tetragonal ordered AuAl₁.₂₅Ga₀.₇₅ [#111] | r2SCAN+SOC | density of states within about 0.4 eV of the Fermi energy 0.329 states/eV per atom
orthorhombic ordered Hf₀.₅Ti₀.₅O₂ [#31], -1.2% biaxial strain in the (010) plane | PBEsol | a 3.836 Å | b-axis lattice constant 6.293 Å | c 9.113 Å | mass per unit volume 4.384 g cm⁻³ | mean nearest-neighbour (NN) spacing 1.879 Å | shortest center-to-vertex distance in the Ti coordination polyhedron 1.790 Å; vs experiment: unstrained Hf0.5Ti0.5O2 (Pbcn): density = 7.21 g/cm³
orthorhombic neodymium iron phosphide (NdFeP₃) [#57] | PBE | atomic volume 16.6 A^3/atom
tetragonal cesium palladium iodide (Cs₂PdI₆) [#139], +0.5% biaxial strain in the (001) plane | PBEsol (remark: doubtful: the gap is so narrow that the bands may be inverted) | directionally averaged hole effective mass (harmonic mean) 0.993 m₀
tetragonal CdSnSeTe [#123] | PET-MAD-S 1.6 (machine-learned potential) | E_form -0.42 eV atom⁻¹
hexagonal AlBNP [#187], -1.6% biaxial strain in the (0001) plane | PET-OMat-S+D3(BJ) (machine-learned potential) | strain energy Es 14.57 meV atom⁻¹ | mean in-plane stress (negative in compression) -10.55 GPa
orthorhombic tin hafnium nitride (SnHfN₂) [#46] | PBE | directionally averaged hole effective mass (harmonic mean) 0.699 m₀
rhombohedral copper antimony ditelluride [#160] | r2SCAN+rVV10 | density of states within about 0.2 eV of the Fermi energy 0.320 states/eV per atom | mean carrier speed at the Fermi energy 3.742 10⁵ m/s
monoclinic Pb₂CGe [#8] | r2SCAN+D3(BJ) | density of states within about 0.2 eV of the Fermi energy 0.166 states/eV per atom
CuCr2Mn2O8 [Cmce] | PBE+U | maximum local spin moment 4.170 μB
orthorhombic ordered HgS₀.₂Se₀.₆Te₀.₂ [#44] | r²SCAN | E_form -0.23 eV atom⁻¹
trigonal Ag₂PbAsI [#156], +0.75% biaxial strain in the (0001) plane | PBEsol | strain energy Es 0.604 meV atom⁻¹ | mean in-plane stress (negative in compression) 0.488 GPa